DFT results

Formula & Symmetry & Case & Theory & Remark & Formation energy [eV] \\
\hline
monoclinic Ba$_{2}$AlSn$_{2}$ & C2/m, #12 & neutral vacant Al site (Va$_{\mathrm{Al}}$), μ_Al at the Al-rich limit & r2SCAN & ends as Sn on Al's site beside a vacancy of Sn & 0.48 \\